YMgRh₂ (space group #123); DFT-r2SCAN; shortest Mg–Rh bond length: 2.83 Å; shortest Y–Rh bond length: 2.83 Å